crystal  space group  method  shear modulus [GPa]  Young's modulus [GPa]
CuZn2GaO4  Pmn21  PBEsol  33  91
tetragonal Th3GeO4  No. 123  PBEsol  48  129
trigonal AlNa2Si3ON5  No. 144  r2SCAN  107  267
tetragonal lanthanum cobalt silicide LaCoSi  No. 129  r2SCAN  35  85
orthorhombic vanadium copper boride V5CuB6  No. 59  r2SCAN  213  505
K2NiF4-type barium orthostannate  -  r2SCAN  56  144
monoclinic calcium lead titanium oxide Ca4PbTi3O12  No. 14  PBEsol  80  205
Y2Nb3Si4  Pnma  r2SCAN  101  246
Sc2B2O  R-3m  r2SCAN  169  392
Ti3Hg3B4  P-3m1  r2SCAN  65  168
tetragonal Cd5OS4  No. 115  r2SCAN+rVV10  17  47
cubic Ta-Pt-Be compound Ta6Pt8Be15  No. 225  r2SCAN  129  323
tetragonal yttrium ruthenium silicide YRu2Si2  No. 139  r2SCAN  88  223
monoclinic titanium tantalum carbide Ti3Ta5C4  No. 4  r2SCAN  132  334
trigonal Li-Hf-Re compound LiHf3Re2  No. 164  PBEsol  71  187
L12 TaCo3  Pm-3m  r2SCAN  91  244
orthorhombic titanium tungsten boride Ti2WB2  No. 65  r2SCAN  155  381
Cd3TeS2  Fdd2  r2SCAN+rVV10  15  42
Co3GaC  Pm-3m  PBEsol  116  303
V2SiO4  Cmmm  r2SCAN  114  281
orthorhombic zirconium oxide Zr12O13  No. 38  r2SCAN  127  317
WNiP  P-62m  r2SCAN  92  248
tetragonal hafnium nickel aluminum antimonide Hf6NiAlSb  No. 108  r2SCAN  51  134
orthorhombic zirconium tungsten silicide ZrWSi  No. 62  r2SCAN  114  288
Zr3P  I-4  r2SCAN  71  179
cubic Sc-Hf-Ir-Zn compound ScHfIrZn  No. 216  r2SCAN  62  163
trigonal Hg4Ti2Hf2MgB4  No. 164  PBEsol  66  168
tetragonal beryllium zinc phosphide BeZn2P2  No. 137  r2SCAN  37  94
tetragonal tristrontium aluminate (Sr3Al2O6)  No. 139  r2SCAN  76  191
rhombohedral tantalum nickel boride Ta8Ni7B6  No. 148  r2SCAN  57  158
hexagonal zirconium nickel phosphide Zr6Ni20P13  No. 174  r2SCAN  91  239
WMo3Si8  P4/mmm  r2SCAN  199  460